[r²SCAN] B in an interstitial site at the commensurate B20 CoSi(001)/TiN(111) interface with N termination on the TiN side, one solute atom per 1.15 nm², with TiN strained 1.5% and -2.4% to fit a 6:15 surface-cell match at 0° rotation (remark: not checked against measurements; an idealized interface, with no sites tried inside the TiN; r2SCAN probably overstates its magnetism; may not be fully relaxed; the host has moments that may be an artifact; the interface was relaxed in a higher electronic state): interstitial-solute segregation energy to the CoSi fracture surface from bulk CoSi (negative for favorable segregation) = -1.87 eV